With r2SCAN+rVV10, we obtain for C₁₈H₁₂Br₅Fe₂N₆S₆ in R3, No. 146 a Fe 3d orbital occupancy per atom of 6.3, a mean energy of the filled iron 3d states measured from the valence band edge of -2.76 eV, a C 2p orbital occupancy per atom of 2.7, a mean energy of the filled carbon 2p states measured from the valence band edge of -6.18 eV, a N 2p orbital occupancy per atom of 3.5 and a mean energy of the filled nitrogen 2p states measured from the valence band edge of -5.95 eV. Calculations on SrRhPd2Ga4 in R-3m with r2SCAN yield a Ga 4p orbital occupancy per atom of 2.2 and an occupied Ga 4p band center relative to the Fermi level of -3.29 eV.